Simulation summary

Formula & Case & Method & Remark & Result \\
\hline
thermal ALD of Ni$_2$Al$_3$ on Al-terminated Ni$_2$Al$_3$(10-11) using Ni(CO)$_4$ followed by AlH$_3$(N(CH$_3$)$_3$) & doses: 10 Pa for 2 s then 100 Pa for 10 s, with 5 s purges & a mean-field microkinetic model on rev-vdW-DF2 (worse than guessing on published processes) & this model missed its lab check; growth from the precursor alone may be false; the model has no sink for the precursor's carbon, so any that stays limits growth; saturation is unsure, as dense layers rebuild the surface; unlimited, CVD-like growth from an endless supply of gas, off the film's composition, with solid C favoured; the amount may depend on the film's assumed reach; the co-reactant alone keeps depositing its own metal; not yet steady & net GPC (Al, 400 °C) 1.1e+07 atoms/nm²; net GPC (Ni, 400 °C) 4800 atoms/nm² \\
thermal ALD of CuAl on Al/Cu-terminated η2-CuAl(001) (axes b < c < a) from [Cu(iPr-amd)]2, then Al(CH3)3 & doses: 10 Pa for 2 s then 100 Pa for 10 s, with 5 s purges, iPr-amd: N,N'-diisopropylacetamidinate & a mean-field microkinetic model on RPBE//rev-vdW-DF2 (worse than guessing on published processes) & this model missed its lab check; growth from the precursor alone may be false; the precursor already loosens a ligand as it lands; the model has no sink for the precursor's carbon, so any that stays limits growth; saturation is unsure, as dense layers rebuild the surface; no growth of CuAl, with solid C favoured; that may be false, as this functional puts deposition too far uphill; not yet steady & net GPC (Al, 200 °C) 0.0083 atoms/nm²; net GPC (Cu, 200 °C) 0.018 atoms/nm² \\
thermal ALD of NiAl on Al-terminated NiAl(100) from NiCl2, then Al(CH3)3 & doses: 10 Pa for 2 s then 100 Pa for 10 s, with 5 s purges & a mean-field microkinetic model on rev-vdW-DF2 (worse than guessing on published processes) & this model missed its lab check; growth may be false or begin too cold, as the functionals may put it too far downhill; growth from the precursor alone may be false; saturation is unsure, as dense layers rebuild the surface; no growth of NiAl, with solid C favoured; a gap in growth may be false, as a full layer can jam in the model & net GPC (Al, 300 °C) 0.00 atoms/nm²; net GPC (Ni, 300 °C) 0.00 atoms/nm² \\
thermal ALD of Al3Ti on Al-terminated Al3Ti(110) from Ti(N(CH3)2)3Cp, then AlH3(N(CH3)3) & doses: 10 Pa for 2 s then 100 Pa for 10 s, with 5 s purges & a mean-field microkinetic model on optB88-vdW//rev-vdW-DF2 (worse than guessing on published processes) & this model missed its lab check; the model has no sink for the precursor's carbon, so any that stays limits growth; saturation is unsure, as dense layers rebuild the surface; no growth of Al3Ti, with solid AlN favoured; that may be false, as this functional puts deposition too far uphill; the co-reactant alone keeps depositing its own metal & net GPC (Al, 400 °C) 0.00 atoms/nm²; net GPC (Ti, 400 °C) 0.00 atoms/nm² \\